First-principles data

* wurtzite Al0.67Sc0.33N with Mg on 8.33% of the cation sites and Ti on 8.33% of the cation sites, stress-free, one quasi-random Al24Sc16Ti4Mg4N48 cell, single domain: r²SCAN (remark: the same calculation in r2SCAN+rVV10 missed its lab check; uncertain, as one strain is very soft; functionals disagree widely) piezoelectric charge constant d33 47.1 pm/V
* wurtzite AlN doped with O (12.5% of anion sites), charge-compensated by cation vacancies (4.17% of cation sites), variable-cell relaxation to zero stress, Al₄₆N₄₂O₆ supercell, single-domain state: r2SCAN+rVV10 (remark: this method missed its lab check) piezoelectric charge constant d33 5.6 pm/V, piezoelectric charge constant d31 -2.6 pm/V, piezoelectric charge constant d15 -2.8 pm/V, d33,f with in-plane substrate clamping, along c 4.13 pm/V
* wurtzite GaN with Be on 12.5% of the cation sites and compensating vacancies on 4.17% of the N sites, stress-free, Ga₄₂Be₆N₄₆ SQS supercell, one configuration, monodomain: HSE06 (remark: the same calculation in r2SCAN+rVV10 missed its lab check) piezoelectric charge constant d33 2.6 pm/V, piezoelectric charge constant d31 -1.4 pm/V, piezoelectric charge constant d15 -2.9 pm/V, d33,f with in-plane substrate clamping, along c 1.94 pm/V
* (Zn, Si)-codoped w-AlN with Zn on 8.33% and Si on 8.33% of cation sites, stress-free, Al₄₀Zn₄Si₄N₄₈ SQS supercell, one configuration, monodomain: HSE06 (remark: the same calculation in r2SCAN+rVV10 missed its lab check) piezoelectric charge constant d33 5.0 pm/V, piezoelectric charge constant d31 -2.1 pm/V, piezoelectric charge constant d15 -2.7 pm/V, d33,f with in-plane substrate clamping, along c 3.76 pm/V
* wurtzite AlN doped with O (6.25% of anion sites), charge-compensated by cation vacancies (2.08% of cation sites), variable-cell relaxation to zero stress, Al₄₇N₄₅O₃ supercell, single-domain state: HSE06 (remark: the same calculation in r2SCAN+rVV10 missed its lab check) piezoelectric charge constant d33 5.5 pm/V, piezoelectric charge constant d31 -2.4 pm/V, piezoelectric charge constant d15 -2.8 pm/V, d33,f with in-plane substrate clamping, along c 4.13 pm/V
* (Zn, Sn)-codoped w-GaN with Zn on 16.7% and Sn on 16.7% of cation sites, stress-free, Ga₃₂Zn₈Sn₈N₄₈ SQS supercell, one configuration, monodomain: PBEsol (remark: the same calculation in r2SCAN+rVV10 missed its lab check; the gap is narrow, which makes responses unsure) piezoelectric charge constant d33 3.9 pm/V, piezoelectric charge constant d31 -2.0 pm/V, piezoelectric charge constant d15 -4.2 pm/V, d33,f with in-plane substrate clamping, along c 2.76 pm/V
* wurtzite AlN with Sb on 25% of the cation sites, stress-free, one quasi-random Al36Sb12N48 cell, single domain: PBEsol (remark: the same calculation in r2SCAN+rVV10 missed its lab check) piezoelectric charge constant d33 0.1 pm/V, piezoelectric charge constant d31 0.6 pm/V, piezoelectric charge constant d15 -2.7 pm/V, d33,f with in-plane substrate clamping, along c 0.61 pm/V
* wurtzite GaN with Nd on 4.17% of the cation sites, stress-free, one quasi-random Ga46Nd2N48 cell, single domain: LDA (remark: the same calculation in r2SCAN+rVV10 missed its lab check) piezoelectric charge constant d33 3.4 pm/V, piezoelectric charge constant d31 -1.8 pm/V, piezoelectric charge constant d15 -4.0 pm/V, d33,f with in-plane substrate clamping, along c 2.39 pm/V
* gadolinium-doped Hf₀.₅Zr₀.₅O₂ in the polar Pca2_1 phase, Gd on 18.8% of cation sites with compensating V_O on 4.69% of O sites, at zero stress, single quasirandom Hf₁₃Zr₁₃Gd₆O₆₁ supercell without domain walls, tensor axes: 1 long axis, 3 along P (P = 0 in fluorite): r²SCAN (remark: not checked against measurements; the polar phase is strongly distorted; a more distorted form of the stress-free polar phase is lower) piezoelectric charge constant d33 -1.0 pm/V, piezoelectric charge constant d31 1.3 pm/V, piezoelectric charge constant d32 -1.5 pm/V, piezoelectric charge constant d15 0.7 pm/V, piezoelectric charge constant d24 10.3 pm/V, d33,f with in-plane substrate clamping, along c -1.16 pm/V
* wurtzite BeO with Mg on 8.33% of the cation sites, stress-free, one quasi-random Be44Mg4O48 cell, single domain: PBEsol (remark: not checked against measurements) piezoelectric charge constant d33 2.6 pm/V, piezoelectric charge constant d31 -1.2 pm/V, piezoelectric charge constant d15 -1.0 pm/V, d33,f with in-plane substrate clamping, along c 1.96 pm/V
* polar orthorhombic (Pca21) Hf0.5Zr0.5O2 with Fe on 6.25% of the cation sites and compensating vacancies on 1.56% of the O sites, stress-free, one quasi-random Hf15Zr15Fe2O63 cell, single domain, axis 1 the long one and 3 along the polarization as counted from fluorite: r2SCAN+rVV10 (remark: not checked against measurements) piezoelectric charge constant d33 -2.6 pm/V, piezoelectric charge constant d31 -5.0 pm/V, piezoelectric charge constant d32 -2.8 pm/V, piezoelectric charge constant d15 -4.3 pm/V, piezoelectric charge constant d24 7.8 pm/V, d33,f with in-plane substrate clamping, along c -4.70 pm/V
* polar orthorhombic (Pca21) ZrO2, stress-free, single domain, axis 1 the long one and 3 along the polarization as counted from fluorite: r2SCAN+rVV10 (remark: not checked against measurements) piezoelectric charge constant d33 -2.7 pm/V, piezoelectric charge constant d31 -2.4 pm/V, piezoelectric charge constant d32 -3.1 pm/V, piezoelectric charge constant d15 -2.8 pm/V, piezoelectric charge constant d24 8.3 pm/V, d33,f with in-plane substrate clamping, along c -4.43 pm/V